Simulation summary

When Os_{In} in bixbyite In2O3 (charge +3, spin 1, on the In site with 6 O at a mean 2.19 Å, about C2 symmetry, nucleus: In with 6 O at 2.10 to 2.38 Å, 3.92 Å from the atom with the most spin, mean of 2 alike) is calculated with r²SCAN on HSE06 geometries, the quadrupolar coupling constant C_Q of ¹¹⁵In is -167 MHz and the atomic spin population (Voronoi partitioning) is 0.001 electrons.